## RhCu (P4/nmm)
DFT-r2SCAN results
smallest copper–copper separation d_min: 2.49 Å
first-neighbor distance r(Rh–Cu): 2.63 Å

## Tb2PtAl6Si4 (R-3m)
DFT-r2SCAN results
ωp: 3.95 eV
root-mean-square Fermi velocity: 7.33 ×10⁵ m/s
ρ0λ product: 24.3 ×10⁻¹⁶ Ω m²
minimum unscreened plasma frequency: 1.93 eV
ωp,max: 4.64 eV
ρ0λ along the best axis: 17.8 ×10⁻¹⁶ Ω m²

## MgNi3Si2 (P6/mmm)
DFT-r2SCAN results
K0: 159 GPa

## Sr3Fe2PdO9 (P-3m1)
r²SCAN+U results
electric field gradient Vzz at Fe: 0.06 ×10²¹ V/m²
Fe-site field-gradient asymmetry parameter: 0.00

## RhPdSn6 (C2/m), 119Sn Mössbauer spectrum
DFT-r2SCAN results
average isomer shift relative to CaSnO3 or SnO2: 2.23 mm/s

## MgIr6Ga5 (Cmmm)
DFT-r2SCAN results
K0: 234 GPa

## TiNb6Mo (Cmmm)
DFT-r2SCAN results
B: 172 GPa

## CsCe2S6 (Amm2)
DFT-HSE06 results
calculated direct gap Eg^dir: 0.82 eV

## Fr3LuF6 (I4/m)
DFT-r2SCAN results
formation energy per atom: -3.49 eV per atom

## GdPd2Si2 (I4/mmm)
DFT-r2SCAN results
magnetic moment: 0.00 Bohr magnetons per atom

## SrCaZnAs2 (Cmc21)
r²SCAN+rVV10 results
splitting of the top two valence bands: 0.00 eV

## C4N5S3 (P-1)
r²SCAN+rVV10 results
formation energy per atom: 0.34 eV per atom

## Cr5Ir (P4/mmm)
DFT-r2SCAN results
Cr 3d partial density of states at the Fermi level per eV per Cr atom: 0.59
Ir 5d partial density of states at the Fermi level per eV per Ir atom: 1.23

## CeNpSbN2 (I4mm)
DFT-HSE06 results
calculated bandgap: 0.00 eV

## YbPuGe2O7 (C2)
r²SCAN+U results
Pu 5f electron count per atom (filled states): 5.1
band center ε_5f − EF of occupied Pu states: -1.42 eV
Ge 4s electron count per atom (filled states): 0.5
band center ε_4s − EF of occupied Ge states: -9.21 eV
Ge 4p electron count per atom (filled states): 1.0
band center ε_4p − EF of occupied Ge states: -6.21 eV

## KAuCl2 (R-3m)
r²SCAN+rVV10 results
hole effective mass in the ab plane: 11 m_e
hole eff. mass (c direction): 1.7 m_e

## Eu2TeF2 (I4/mmm)
DFT-HSE06 results
calculated direct gap Eg^dir: 2.35 eV

## KCoS2 (P-3m1)
DFT-r2SCAN results
hole effective mass in the ab plane: 2.3 m_e
hole eff. mass (c direction): 4.2 m_e

## Ca2AgAu3Sn4 (P-4m2)
DFT-r2SCAN results
remark: metallic, and in good metals electrons carry most of the heat
Pugh ratio (K/G): 5.99
longitudinal sound velocity vL: 3.15 km s⁻¹
sound velocity vT (shear mode): 1.16 km s⁻¹
mean sound velocity vm: 1.32 km s⁻¹
Debye characteristic temperature: 136 K
κL,min: 0.36 W/m·K

## potassium hexafluoroplatinate(V) (KPtF6) (R-3)
DFT-r2SCAN results
remark: elastically unstable
theoretical density: 5.03 g/cm3

## MnNi4Sb (C2/m)
DFT-r2SCAN results
calculated band-gap energy (incl. SOC): 0.00 eV

## Sr2PtSn3 (Cm)
DFT-r2SCAN results
CIELAB lightness L*: 79
redness (a*): -2
b*: 2
CIELAB chroma C*: 3

## MnRh3 (Cmmm)
DFT-r2SCAN results
ωp: 4.96 eV
root-mean-square Fermi velocity: 3.68 ×10⁵ m/s
ρ0λ product: 8.42 ×10⁻¹⁶ Ω m²
minimum unscreened plasma frequency: 4.67 eV
ωp,max: 5.30 eV
ρ0λ along the best axis: 8.18 ×10⁻¹⁶ Ω m²

## NiSb2 (Pnnm)
DFT-r2SCAN results
unscreened Drude plasma frequency ħω_p: 4.90 eV
lowest of the three principal unscreened plasma energies: 4.42 eV
position of the lowest plasmon resonance: 17.15 eV
fraction of incident sunlight absorbed by an opaque specimen: 39 %
luminous transmittance of a 10 nm thick film: 12 %
energy width ΔE of the hyperbolic window: 0.00 eV